Si vacancy decorated with 2 H near the a-SiO₂/a-InGaZnO₄ heterointerface, within non-crystalline SiO₂, 1.8 Å from interface no. 1; HISS (remark: one site in one model; includes a wider rearrangement of the stack; an unsure charge correction; the same calculation in HSE06 missed its lab check); ε(0/-2) − E_VBM, a-InGaZnO₄: 2.25 eV
Ga vacancy plus added H near the amorphous HfO₂/amorphous InGaZnO₄ interface, within non-crystalline InGaZnO₄, 1.0 Å from interface no. 1; HSE06 (remark: one site in one model; one charge is only metastable; the glass itself may hold the carrier; includes a wider rearrangement of the stack; this method missed its lab check); ε(0/-1) − E_VBM, a-InGaZnO₄: 3.59 eV